* K2CaCdP2 (Ibam): r2SCAN+rVV10 valence-band separation Ev1 − Ev2 0.18 eV